First-principles data

Cu2HgSnSe2S2 [Fmm2, No. 42], (001) plane strained biaxially by -0.8% / PBEsol / strain-induced change in total energy: 0.656 meV per atom / average in-plane stress (σ_xx + σ_yy)/2 (tensile > 0): -0.535 GPa
Hf4SnS3Se7 [P3m1, No. 156], +0.8% [1-100] uniaxial strain / r²SCAN+D3(BJ) / strain-induced change in total energy: 0.561 meV per atom / σ (uniaxial, tension positive): 0.985 GPa
Al6N2P3As [P3m1, No. 156], (0001) plane strained biaxially by +1% / LDA / strain-induced change in total energy: 1.989 meV per atom / average in-plane stress (σ_xx + σ_yy)/2 (tensile > 0): 1.908 GPa
La5ZnPb3 [P63/mcm], -1.6% biaxial strain in the (0001) plane / PET-OMAD-S (machine-learned potential) / strain-induced change in total energy: 4.740 meV per atom / average in-plane stress (σ_xx + σ_yy)/2 (tensile > 0): -1.579 GPa